Simulation summary

crystal, system, functional, remark, Si-B distance (bond to the leaving group) [Å]
first intermediate in the aqueous cleavage of the Si-B bond of Si(OH)3-BH3⁻ (a cluster model of boron-doped silicon) by F⁻, "3 further explicit waters, etchant at 1 mol/L, dissociative path; at this point: with the bond whole", B3LYP-D4/C-PCM, continuum solvation is poor at so high a charge, 2.557